PET-OMAD-S (machine-learned potential) predicts that BaPd$_2$Au intermetallic in R$\bar{3}$m has a ΔH$_f$ of -0.45 eV atom⁻¹.
HSE06 predicts that Ta$_4$Ru$_2$NiPdSn$_4$ in I$\bar{4}$ has a ΔH$_f$ of -0.38 eV atom⁻¹.